{"compound": "Br8CsH2U", "space_group": "P-1, #2", "method": "r2SCAN+rVV10", "calculated energy gap [eV]": 1.60}
{"compound": "BiCs2K", "space_group": "P6_3/mmc, #194", "method": "HSE06", "calculated energy gap [eV]": 0.49}
{"compound": "BrCa2Ga", "space_group": "P2_1/m, #11", "method": "r2SCAN+rVV10", "percentage of solar radiation absorbed by an opaque slab [%]": 59, "fraction of daylight transmitted by a 10-nm-thick film [%]": 39, "energy width ΔE of the hyperbolic window [eV]": 0.00, "average interband ε₂ between 800 and 2500 nm": 12}
{"compound": "AgAu6Sn", "space_group": "P-6m2, #187", "method": "r²SCAN", "V/N [Å^3/atom]": 18.1}